Simulation summary

compound & space group & system & functional & remark & surface energy σ [J/m²] \\
\hline
PbClI & P4/nmm & (100) surface, 14.2 Å film & PET-MAD-S 1.6 (machine-learned potential) & - & 0.05 \\
PdNi4 & C2/m & (001) face, 10.6 Å thin film & SevenNet-l3i5 (machine-learned potential) & - & 2.41 \\
SrLaCuSe3 & P21/m & (010) face, 8.2 Å thin film & r²SCAN+SOC & doubtful: it includes the strain energy of another functional's geometry & 0.70 \\
MgZr2Au3 & P4/mmm & (110) face, 8.7 Å thin film & r²SCAN+D3(BJ) & doubtful: it includes the strain energy of another functional's geometry & 1.64 \\
In5P4As & I-4 & (100) surface, 9.3 Å film & PBEsol & - & 0.84 \\
Mg8PdAu2 & Immm & (001) face, 6.2 Å thin film & LDA & doubtful: it includes the strain energy of another functional's geometry & 1.21 \\
Ti3Mo3Al2 & R32 & (10-10) face, 6.1 Å thin film & SevenNet-0 (machine-learned potential) & - & 2.15 \\
InAl4N2P3 & R3m & (11-20) face, 5.5 Å thin film & LDA & doubtful: it includes the strain energy of another functional's geometry & 1.01 \\
Y2Ni2Cu3 & C2/m & (100) face, 4.4 Å thin film & BEEF-vdW & doubtful: it includes the strain energy of another functional's geometry & 1.08 \\
IrRhIn2 & Fm-3m & (110) face, 6.8 Å thin film & r2SCAN & - & 1.25 \\
BaPtGa2 & R-3m & (11-20) face, 6.4 Å thin film & HISS+SOC & doubtful: it includes the strain energy of another functional's geometry & 0.91 \\
Hf6PtP2 & P-62m & (10-10) face, 19.0 Å thin film & MS-B86bl & doubtful: it includes the strain energy of another functional's geometry & 1.66 \\
HfPdSb & Pnma & (010) face, 8.7 Å thin film & HSE06 & doubtful: it includes the strain energy of another functional's geometry & 1.25 \\
CaNiSi2 & Cmcm & (001) face, 5.8 Å thin film & PBEsol & - & 1.43 \\
Ir2RhCo3 & P3m1 & (11-20) face, 5.3 Å thin film & PBEsol & - & 2.89 \\
NbRuAu & Cmcm & (100) surface, 6.1 Å film & vdW-DF & doubtful: it includes the strain energy of another functional's geometry & 1.98 \\
Y4HfN5 & I4/m & (110) surface, 16.0 Å film & HSE06 & doubtful: it includes the strain energy of another functional's geometry & 1.81 \\
HfZr2TiN4 & P4mm & (110) face, 9.0 Å thin film & PET-OMat-S (machine-learned potential) & - & 1.09 \\
AgIn3 & P-6m2 & (11-20) face, 9.7 Å thin film & HSE06 & doubtful: it includes the strain energy of another functional's geometry & 0.30 \\
MnCoPt2Ni2 & P2/m & (001) surface, 12.7 Å film & BEEF-vdW & doubtful: it includes the strain energy of another functional's geometry & 1.28 \\
Pt2CuGa & I4/mmm & (100) surface, 9.9 Å film & r²SCAN+SOC & - & 1.81 \\
Ti3Mo2Al & P4/mmm & (110) face, 9.1 Å thin film & EAM (force field) & - & 1.49 \\
SrCa2Te3 & P-3m1 & (11-20) face, 13.6 Å thin film & GAM & doubtful: it includes the strain energy of another functional's geometry & 0.51 \\
CeTeCl & P4/nmm & (100) surface, 6.6 Å film & MACE-MPA-0 (machine-learned potential) & - & 0.37 \\